Calculated properties

DFT-r2SCAN run on H interstitial defect in a low-density amorphous InGaZnO4 network (5.24 g cm⁻³), defect charge +1, OH group bound through O to Ga, In and Zn at 1.92, 2.24 and 2.35 Å, respectively, next-nearest O at 1.62 Å from H (remark: a learned potential made the glass; this method's wavenumbers just missed their lab check) finished: harmonic O-H stretch wavenumber = 3074 cm-1, O-H bond length = 0.996 Å, Bader charge of H = 0.62 e